| formula | symmetry | case | functional | result |
|---|---|---|---|---|
| (110)-oriented FeCoPt surface | I4mm, #107 | film thickness 3.8 Å | PBEsol+SOC | magnetic moment 1.76 μB per atom |
| ZrNbNO3 | P21, #4 | neutral vacant N site (Va_N), 24-atom supercell, referenced to the pure elements | hybrid DFT (HSE06) | formation energy 2.89 eV |
| SrAg2GeS3Se | P1, #1 | Te atom occupying a S lattice site (Te_S) (site 3 of 3), 1/12 substitution | rev-vdW-DF2 | calculated gap between filled and empty levels 0.195 eV |
| SnTi3O7 | P21/m, #11 | Tl atom occupying a Sn lattice site (Tl_Sn), 1/4 substitution | r2SCAN+rVV10 | calculated widest gap near the Fermi level 0.694 eV; calculated gap between filled and empty levels 0.694 eV |
| Na2ZnGeO4 | Pc, #7 | neutral vacant Na site (Va_Na) (site 2 of 2), calculated in a cell of 32 atoms | DFT (PBEsol) | net spin moment of the cell 1 μB; largest spin moment on one atom 0.114 μB |
| Ca3Ag6Sn4Si2 | C2/m, #12 | - | hybrid DFT (HSE06) | calculated band gap 0.00 eV |
| Ag7Cu | I4/mmm, #139 | neutral Cu on the Ag site (Cu_Ag) (next to 8 Ag and 4 Cu), calculated in a cell of 32 atoms | DFT (r2SCAN) | density of states within about 0.4 eV of the Fermi level 0.268 states/eV per atom |
| (110)-oriented Sc2RhPd surface | P4/mmm, #123 | film thickness 11.3 Å | vdW-DF-cx | work function 3.36 eV |